Formula & Case & Method & Remark & Result \\
\hline
F interstitial in 10:1:1 (In:Ga:Zn) amorphous In-Ga-Zn oxide & charge -1, as a fluoride ion, with F bonded to In at 2.14 Å, In at 2.52 Å, In at 2.54 Å & r²SCAN & a learned potential made the glass & highest harmonic wavenumber of the defect's atoms, with the host held 339 cm-1; Bader charge of that F -0.80 e \\
interstitial Cl in amorphous In-Zn oxide (In:Zn = 5:1) & charge -1, as a chloride ion, with Cl bonded to In at 2.57 Å, In at 2.68 Å, In at 2.95 Å & r²SCAN & a learned potential made the glass & highest harmonic wavenumber of the defect's atoms, with the host held 246 cm-1; Bader charge of that Cl -0.67 e \\